Task: estimate the DFT-r2SCAN result for interstitial Ni at the C core of the basal 30° Shockley partial in C1 Si1 [P6₃mc, #186] (4H polytype, Burgers vector 1/3⟨1-100⟩, line along ⟨11-20⟩, glide plane (0001), core structure: glide set, with its core atoms paired along the line, one defect per 12.3 Å of line) (remark: not checked against measurements).
Answer: 0/-1 charge-state transition energy at the dislocation core, referenced to the bulk valence band edge 1.78 eV and charge transition level ε(+1/0) in the bulk, relative to the VBM 0.23 eV

Q: What does scalar-relativistic r2SCAN give for the isolated neutral Te–Hg diatomic system (lowest-energy electronic state found)?
A: The energy of the next electron configuration found above the lowest at 0.45 Å separation is 0.11 eV, the energy of the next electron configuration found above the lowest at 0.5 Å separation is 0.03 eV, the energy of the next electron configuration found above the lowest at 0.6 Å separation is 0.42 eV, the energy of the next electron configuration found above the lowest at 0.7 Å separation is 0.26 eV, the energy of the next electron configuration found above the lowest at 0.8 Å separation is 0.05 eV and the energy of the next electron configuration found above the lowest at 0.9 Å separation is 0.78 eV.

Q: What does ωB97M-V//ωB97X-D3(BJ) give for the gas-phase dissociative ionization e⁻ + SnCl2(SMe2) → SnCl(SMe2)⁺ + Cl + 2 e⁻ (remark: not checked against measurements)?
A: The thermodynamic threshold (T = 0 K) is 10.23 eV.

Task: estimate the r2SCAN+rVV10 result for Ce-doped tetragonal HfO₂ (P42/nmc) with 12.5% of the cation sites substituted (Hf₂₈Ce₄O₆₄ SQS supercell, one configuration, matched to the polar phase's (001) plane at +2% biaxial strain, own lowest-energy orientation) (remark: not checked against measurements; the tetragonal cell is distorted, and is tetragonal only on average).
Answer: pseudocubic short-axis length 5.144 angstrom, median of the three pseudocubic lattice parameters 5.174 angstrom and longest cell edge in the pseudocubic setting 5.378 angstrom

Q: What does transition-state theory on HSE06-D3(BJ)//r2SCAN+rVV10 give for benzaldehyde adsorbed on a-Al₂O₃ with an OH site density of 7.2 sites/nm² (1.11 nm² slab cell, gas phase at 10 Pa) (remark: not checked against measurements; one patch of a glass that a learned potential made; the slab has a lower form)?
A: The log10(equilibrium coverage) of the molecularly adsorbed species at 250 °C, as a fraction of sites and with reactions neglected is -3.1.

Q: What does DFT-HSE06 give for interstitial hydrogen in low-density amorphous InGaZnO₄ (5.24 g/cm³) (site-averaged value) (remark: a learned potential made the glass; not checked against measurements)?
A: The lowest single-hop barrier for proton transfer to another O, charge +1 is 0.73 eV.

Task: estimate the RPBE + dilute-defect thermodynamics result for antisite La on the Si sublattice in La1 Si2 [I4₁/amd, #141] (remark: not checked against measurements).
Answer: Arrhenius formation energy at 300 °C at exact stoichiometry 5.52 eV, effective defect formation energy E_f,eff from the local Arrhenius slope of concentration at 300 °C, off-stoichiometric with 0.2 at.% excess La 3.36 eV and effective defect formation energy E_f,eff from the local Arrhenius slope of concentration at 300 °C, off-stoichiometric with 0.2 at.% excess Si 6.67 eV

Q: What does rev-vdW-DF2 give for a pseudomorphic V overlayer on Cu(111) (remark: the same calculation in r2SCAN+rVV10 missed its lab check on wetting; the program warned about an electronic state)?
A: The E_b(1 ML) = (E_slab + N E_atom − E_ML/slab)/N is 4.76 eV.

Q: What does r2SCAN-D4//ωB97X-D3(BJ) give for the unimolecular decomposition of CI₂(g) to CI(g) and I(g) (remark: not checked against measurements)?
A: The bond dissociation energy (BDE) at 0 K is 2.14 eV.

Task: estimate the r2SCAN+rVV10 result for the etch step *Mo + *I → MoI(g) (the Mo is an adatom, and takes I from the terrace) on Mo(110) whose terrace holds 0.9 I atoms per nm² (1.12 nm^2 surface supercell).
Answer: Mo-I separation at the saddle point (bond formed in the reaction) 3.19 angstrom, length of the shortest of 3 scissile Mo-I bonds in the transition-state geometry 2.93 angstrom, length of the longest of 3 scissile Mo-I bonds in the transition-state geometry 4.35 angstrom and lower bound on the imaginary frequency of the transition state 28 cm^-1

Q: What does PBEsol + Landauer transport give for Al at the Σ9 (111)/(-1-15)[1-10] asymmetric tilt grain boundary in fcc Cu (substitutional solute on the Cu site, 1.0 atoms nm⁻²) (remark: the same calculation in r2SCAN missed its lab check on pure metals' clean boundaries; a lower structure may exist; may not be converged)?
A: The solute-induced increase in specific grain boundary resistance is 0.001 fΩ m², the RA product is 0.145 fΩ m², the average electron reflection coefficient, incident from the (111) grain is 13.3 %, the average electron reflection coefficient, incident from the (1̄1̄5) grain is 14.7 % and the area-normalized Landauer conductance is 0.9663 ×10¹⁵ S/m².

Q: What does r2SCAN with HSE06 band edges give for Au on Si's site in α-Si3N4 [P31c] (on the 6c site with 4 N neighbours at a mean 1.74 Å, with the pure elements as reservoirs) (remark: not checked against measurements)?
A: The formation energy with the Fermi level at midgap is 8.99 eV and the most stable charge state with the Fermi level at midgap is -2 e.

Q: What does RPA@PBEsol//r2SCAN+rVV10 give for ZrCl4 adsorbed on a free monolayer of MoS2 (coverage 0.72 per nm², intact) (remark: not checked against measurements)?
A: The adsorption energy (negative if bound) is -0.41 eV.

Task: estimate the harmonic transition-state theory on RPBE//rev-vdW-DF2 result for the reaction Ti(CH3CH(CH3)O)2(NH2)* → Ti(CH3CH(CH3)O)2(NH)* + H* on N/Ti-terminated TiN(100).
Answer: log10 k_fwd (s⁻¹) at 200 °C 4.7, log10 k_fwd (s⁻¹) at 300 °C 6.2, log10 k_fwd (s⁻¹) at 400 °C 7.2 and log10 of the reverse reaction rate per site in s⁻¹ at unit coverages and 300 °C 8.2

Task: estimate the DFT-HSE06 result for C on N's site in wurtzite AlN [P63mc] (net spin 0 μB at charge +5 and 1 μB at charge +4, in a metastable form at charge +4) (remark: it has rearranged away from the named sites; an unsure charge correction).
Answer: (+5/+4) level relative to the valence band maximum 0.41 eV and (+5/+4) level's depth below the conduction band minimum 5.18 eV

Q: What does r2SCAN+rVV10 on rescaled rev-vdW-DF2 geometries give for Ga in place of one Co atom 1.9 Å below the ferromagnetic Co(0001) surface (remark: the same calculation in rev-vdW-DF2 missed its lab check on pure metals)?
A: The substitution energy ΔE_sub (Ga source: GaH₃ gas minus 3/2 H₂, Co sink: bulk ferromagnetic Co) is -1.63 eV and the segregation energy E_seg with respect to the same type of site at a depth of 4.0 Å (negative if this site is favoured) is 0.18 eV.